Simulation summary

Formula  Space group  System  Method  Remark  Charge-state transition level (2+/+) referenced to the VBM [eV]  Charge-state transition level (2+/+) under the CBM [eV]
alpha-quartz SiO2  P3221  C on Si's site next to a vacancy of O, net spin 0 μB at charge +2 and 1 μB at charge +1, in a metastable form at charge +1  HISS  one charge is never the lowest (negative U); an unsure charge correction; this method missed its lab check  5.10  3.88